DFT results

* K2NbO6Sb (Pmm2, orthorhombic), V_Sb (q = 0), 40-atom cell: r2SCAN meta-GGA net spin moment of the cell 5 μB, largest spin moment on one atom 0.727 μB
* SSe7W4 (P3m1, trigonal), Ta_W (site 3 of 4), 1 in 12: PBE+D3(BJ) (remark: doubtful) net spin moment of the cell 0.045 μB, largest spin moment on one atom 0.008 μB
* CO6Si2 (C2, monoclinic), B_C, 1 in 4: DFT-LDA (remark: doubtful) net spin moment of the cell 0.930 μB
* rutile germanium oxide (P42/mnm, tetragonal), V_Ge (q = 0), 24-atom cell: TPSS net spin moment of the cell 3.981 μB, largest spin moment on one atom 0.487 μB
* Hf2PtNiGe2 (P-4m2), Au substituting for Ni, 1 in 4: optB88-vdW (remark: doubtful) net spin moment of the cell 0.185 μB, largest spin moment on one atom 0.016 μB
* Al2Ga3In3N8 (Cm, monoclinic), Hg_Al (site 1 of 2), 1 in 4: GGA-PBE (remark: doubtful) net spin moment of the cell 0.992 μB
* Ge5N8Sn (Pm, monoclinic), V_N (q = 0) (site 4 of 8), 28-atom cell: DFT-LDA (remark: doubtful) net spin moment of the cell 0.001 μB, largest spin moment on one atom 0.000 μB
* BaN8OSi6 (Cm, monoclinic), vanadium dopant on a Si site (next to 3 N and 1 O), 1 in 12: r2SCAN meta-GGA net spin moment of the cell 0.998 μB, largest spin moment on one atom 0.956 μB
* MgZnSn2O6 (R3), Bi substituting for Sn (site 2 of 2), 1 in 8: GGA-PBE net spin moment of the cell 0.926 μB, largest spin moment on one atom 0.161 μB
* Ge3N8Sn3 (P-6, hexagonal), H_i (q = 0), 28-atom cell: GGA-PBE net spin moment of the cell 1 μB, largest spin moment on one atom 0.353 μB
* Mg3O4Zn (Pm-3m, cubic), Ag_Zn, 1 in 4: HSEsol (remark: doubtful) net spin moment of the cell 0.000 μB, largest spin moment on one atom 0.000 μB
* CdSTe5Zn5 (P3m1, trigonal), Cu_Cd, 1 in 4: GGA-PBEsol (remark: doubtful: the moment doesn't fit the electron count, so bands are partly filled on this k-mesh) net spin moment of the cell 0.555 μB, largest spin moment on one atom 0.086 μB
* GeHf2O8Si (C2, monoclinic), In_Hf (site 2 of 2), 1 in 4: BLYP net spin moment of the cell 0.999 μB, largest spin moment on one atom 0.084 μB
* zinc(II) oxide (F-43m, cubic), N_O, 6.25% N: HSE06 hybrid DFT net spin moment of the cell 1 μB
* Li2NbO6Ta (R3, rhombohedral), V_Ta (q = 0), 40-atom cell: GGA-PBEsol net spin moment of the cell 5 μB, largest spin moment on one atom 0.821 μB
* Al2Ga3Sb5 (Cm, monoclinic), V_Sb (q = 0) (site 4 of 5), 30-atom cell: vdW-DF-cx (remark: doubtful) net spin moment of the cell 0.292 μB, largest spin moment on one atom 0.070 μB